At the PET-MAD-S 1.6 (machine-learned potential) level, Ga₃AlN₄ (I-42m, No. 121) (+1.2% biaxial strain in the (001) plane) shows an energy relative to the unstrained cell of 2.691 meV/atom and a mean in-plane stress, positive in tension of 3.184 GPa.
According to SCAN, LiScC (F-43m, No. 216) (+2% uniaxial strain along [111], other dimensions held) has an energy relative to the unstrained cell of 2.296 meV/atom and a uniaxial stress, positive in tension of 3.401 GPa.
According to HSE06 hybrid DFT, FeNiP (P-62m, No. 189) (+3.6% shear strain between [11-20] and [0001]) (remark: doubtful) has an energy relative to the unstrained cell of 2.886 meV/atom and a shear stress of 2.139 GPa.
According to MS1, LiBiOSe (P4/nmm, No. 129) (-0.75% biaxial strain in the (001) plane) has an energy relative to the unstrained cell of 1.157 meV/atom and a mean in-plane stress, positive in tension of -1.194 GPa.